MS1 predicts that HfMgN2 (space group No. 166) has a calculated lowest direct bandgap of 2.660 eV.

r2SCAN gives In3Zn3Co3ZrHf2 (space group No. 44) a ΔH_f of -0.1 eV atom⁻¹.

r2SCAN gives ScNbMoGa (space group P4mm) an a-axis lattice constant of 3.344 Å, a length of lattice vector c of 6.287 Å, a ρ_calc of 7.170 g cm⁻³, a mean distance to the closest neighbouring atom of 2.794 Å, a minimum first-shell coordination distance d_min of Mo of 2.720 Å and a longest Mo bond length in the first coordination shell of 2.919 Å.

GFN1-xTB (tight binding) predicts that AlGa2PAs2 (space group No. 156) (biaxial ε_∥ = -0.75%, (0001) plane) has a volume of 23 A^3/atom.

HSE06 gives GaZn2Ag (space group No. 160) a volume of 16 A^3/atom.

SCAN predicts that Ti (space group P6/mmm) has a density of states N(E) averaged over approximately E_F ± 0.4 eV of 1.046 states/eV per atom.

In the lab, Mg2GeO4 (spinel, Fd-3m) shows an optical gap of 5.1 eV (film, spectroscopic ellipsometry). BLYP predicts that Mg2GeO4 (space group No. 227) (uniaxial strain ∥ [001]: +3%) has a calculated bandgap of 2.9 eV.

LDA gives CdSrBa2S4 (space group No. 65) an effective mass of electrons of 0.20 m_0.

HSE06 predicts that Y2ScGa6 (space group P6/mmm) has a density of states N(E) averaged over approximately E_F ± 0.2 eV of 0.353 states/eV per atom, a VRH shear modulus G of 61.73 GPa, an isotropic Young's modulus in the Voigt–Reuss–Hill (VRH) scheme of 147.5 GPa, a stiffness matrix element C11 of 199.6 GPa, a stiffness matrix element C12 of 58.54 GPa and a stiffness matrix element C13 of 31.00 GPa.

r2SCAN gives Cs3WO3F3 (space group R3) a ρ_calc of 5.279 g cm⁻³, a mean distance to the closest neighbouring atom of 2.242 Å, an a-axis lattice constant of 6.748 Å, a length of lattice vector c of 16.45 Å and a ⟨d_NN⟩ (Cs site, 6-fold coordination) of 3.063 Å.

r2SCAN gives TiCuAl (space group Imma) a volume of 14 A^3/atom.

In experiments on unstrained AlSb (phase not stated), the band gap is 1.6 eV (indirect, conduction minimum at X). r2SCAN gives AlSb (space group No. 194) (biaxial ε_∥ = -1%, (0001) plane) a calculated bandgap of 0.0 eV.